| crystal | space group | system | functional | remark | result |
|---|---|---|---|---|---|
| a-SiO2 surface at a coverage of 4.1 OH/nm² | - | band of the symmetric C-H stretch of CH3 bonded to O (2 modes per cell) at the reacting site after the step O-H* + Si(nPr)(OMe)3 → O-Si(nPr)(OMe)2* + MeOH, simulation cell of 1.5 nm² | PBEsol | one small patch, and a learned potential made the glass; the product may have lower forms | average length of the stretching bonds 1.103 angstrom |
| a-InGaZnO4 model prepared by cooling at 270 K/ps | - | Ga atom (bonded to 4 O; 3.01 Å from the defect) at an O vacancy holding one H (charge +1; as H on metal; the missing O was bonded to 2 In and 1 Ga; nearest metals Ga at 1.9 Å, In at 2.1 Å, In at 2.5 Å, Ga at 3.5 Å and In at 3.5 Å) | r2SCAN | not checked against measurements; a learned potential made the glass; without the cell's charged background, about 0.2 eV higher per unit of positive charge; with the core hole its sign may differ | initial-state chemical shift of the Ga 1s binding energy from its mean in the defect-free film 0.08 eV; Ga 1s binding energy shift without final-state effects, relative to the same atom in the absence of the defect 0.06 eV |
| vacuum-separated ZrO2 (111) slab containing 2 cation planes and constructed from the nonpolar orthorhombic structure (space group Pbcn) | - | indexing cell: 5.0 × 5.6 × 5.2 Å, adsorbates: none | HSE06 on r2SCAN+rVV10 geometries | not checked against measurements; the Pbcn crystal isn't quite a minimum; it may have no barrier to the lower form; only metastable | surface energy σ (mean of both faces) 1.19 J/m²; ΔE vs. bulk monoclinic (P21/c) 1007.8 meV per cation; magnitude of the vacuum-level offset between the two faces 0.00 eV |
| Ru-site W in amorphous Ru70Ta30 | - | averaged over sites | RPBE on r2SCAN geometries | not checked against measurements; a learned potential made the glass | substitution energy with bulk W and bulk Ru as reference states 0.40 eV |
| interstitial O in amorphous In-Ga-Zn oxide (In:Ga:Zn = 2:1:3) | - | at a site where it rests at charge 0 as a peroxide ion, with O bonded to Zn at 1.95 Å, Zn at 2.13 Å, In at 2.24 Å, and O bonded to Zn at 2.02 Å, Ga at 2.16 Å, Zn at 2.47 Å, Fermi level at the conduction band minimum, against ½O2 | r2SCAN | a learned potential made the glass; not checked against measurements, and a related check on crystals missed; a single hole may be bound too weakly; one site in one model; a lower form of another sort isn't counted | energy required to form the defect in charge state -1 0.64 eV |
| Ru | #194 | Mo solute atom at the (0001) surface, one Mo adatom attached every 8.1 Å along the close-packed, square-faceted A step, on unreconstructed vicinal (01-19) with alternating A and B steps an average of 10.5 Å apart | PBEsol | - | μ(Mo) 0.0 Bohr magnetons |
| reaction Mo(PhEt)* → Mo* + PhEt* on Mo(110) precovered with 8.0 O per nm² | - | 1.12 nm² cell, PhEt: ethylbenzene | optB88-vdW//rev-vdW-DF2 | the same calculation in rev-vdW-DF2 missed its lab check on clean surfaces' barriers; the clean surface was searched harder than the layer; only an estimate, as no saddle converged; it binds differently on the clean surface | ETS(covered) − ETS(clean), both relative to the gas phase 2.32 eV |
| Si | Fd-3m | recoiling Si atom, bonded to 4 Si, 144-atom cell at 0 K, kicked about 3° off [-3-1-1], 57° from pointing at a bonded neighbour, on a line that passes 0.2 Å from the Si atom 4.5 Å ahead, one trajectory after a recoil of 22.6 eV | r2SCAN | not checked against measurements | max. PE over trajectory frames (perfect lattice taken as zero) 18.05 eV |